DFT results

Q: What does GGA-PBE give for rhombohedral MgSeO (R3) (in the MgTeO lattice)?
A: The mean distance to the nearest neighbour is 2.033 Å and the mean distance from the Se site to its first shell of neighbours is 1.955 Å.

Task: estimate the GGA-PBEsol result for a sheet of MoTe2 (+1.6% uniaxial strain in its plane, at right angles to a shortest lattice vector).
Answer: mean distance to the nearest neighbour 2.706 Å, height between the outermost atoms 3.594 Å, shortest distance from Mo to its first shell of neighbours 2.706 Å, longest distance from Mo to its first shell of neighbours 2.717 Å and transverse strain in the plane -0.316 %

Task: estimate the GGA-PBEsol result for orthorhombic Fe₂PtPdNi₄ (Pmmm) (in the Fe₂CoPdNi₄ lattice).
Answer: mean distance to the nearest neighbour 2.436 Å and mean distance from the Pt site to its 12 nearest neighbours 2.570 Å

Q: What does r2SCAN meta-GGA give for rhombohedral AgBiO₂ (R-3m) (in the NaBiO₂ lattice)?
A: The mean distance to the nearest neighbour is 2.432 Å and the mean distance from the Ag site to its 6 nearest neighbours is 2.548 Å.

Task: estimate the GGA-PBE result for trigonal BeZnSe₂ (P3m1) (shear strain of +3% between the [0001] and [11-20] directions).
Answer: mean distance to the nearest neighbour 2.305 Å, shortest distance from Se to its first shell of neighbours 2.240 Å and longest distance from Se to its first shell of neighbours 2.467 Å

Task: estimate the GGA-PBEsol result for hexagonal CoCu (P-6m2) (uniaxial strain ∥ [11-20]: +1.6%, transverse dimensions constant).
Answer: mean distance to the nearest neighbour 2.467 Å, shortest distance from Co to its first shell of neighbours 2.467 Å and longest distance from Co to its first shell of neighbours 2.531 Å

Q: What does GGA-PBEsol give for trigonal SrGeCO (P3m1) (in the SrSnCO lattice)?
A: The mean distance to the nearest neighbour is 2.098 Å and the mean distance from the Ge site to its 4 nearest neighbours is 2.136 Å.

Q: What does GGA-PBEsol give for hexagonal ordered Hf₀.₅Ti₀.₅N (P-6m2) (uniaxial strain ∥ [1-100]: +2%, transverse dimensions constant)?
A: The mean distance to the nearest neighbour is 2.173 Å, the shortest distance from Hf to its first shell of neighbours is 2.219 Å and the longest distance from Hf to its first shell of neighbours is 2.240 Å.

Q: What does GGA-PBEsol give for monoclinic ScGa₂Y₃N₆ (Cm) (in the ScGa₂In₃N₆ lattice)?
A: The mean distance to the nearest neighbour is 2.011 Å and the mean distance from the Y site to its 4 nearest neighbours is 2.184 Å.

Task: estimate the r²SCAN+D3(BJ) result for orthorhombic ordered WS₀.₅Se₁.₅ (Pmn2₁) (shear strain of +1.8% between the [100] and [010] directions).
Answer: mean distance to the nearest neighbour 2.487 Å, shortest distance from S to its first shell of neighbours 2.410 Å and longest distance from S to its first shell of neighbours 2.415 Å

Task: estimate the PBE+D3(BJ) result for monoclinic H₃GaO₃ (P2₁/c) (in the H₃AlO₃ lattice).
Answer: mean distance to the nearest neighbour 1.129 Å and mean distance from the Ga site to its 6 nearest neighbours 1.979 Å

Q: What does r2SCAN meta-GGA give for cubic K₂TaNbO₆ (Fm-3m) (remark: doubtful)?
A: The mean distance to the nearest neighbour is 2.164 Å and the shortest distance from Nb to another atom is 1.998 Å.

Q: What does GGA-PBEsol give for tetragonal Na₄BN₂Cl (P4/mmm) (in the Cu₄BN₂Cl lattice)?
A: The mean distance to the nearest neighbour is 1.836 Å and the mean distance from the Na site to its 2 nearest neighbours is 2.011 Å.

Q: What does GGA-PBEsol give for alpha-tricadmium tellurate (ε_biax = +2% in the (001) plane, all other strains zero)?
A: The mean distance to the nearest neighbour is 2.055 Å, the shortest distance from O to its first shell of neighbours is 1.953 Å and the longest distance from O to its first shell of neighbours is 1.977 Å.

Task: estimate the r²SCAN+D3(BJ) result for monoclinic tetrachlorotitanium (P2/c) (in the HfCl₄ lattice).
Answer: mean distance to the nearest neighbour 2.265 Å and mean distance from the Ti site to its 6 nearest neighbours 2.378 Å

Task: estimate the GGA-PBE result for monoclinic PbSnSTe (C2/m) (uniaxial strain ∥ [010]: +1%, transverse dimensions constant).
Answer: mean distance to the nearest neighbour 3.019 Å, shortest distance from Sn to its first shell of neighbours 2.899 Å and longest distance from Sn to its first shell of neighbours 3.228 Å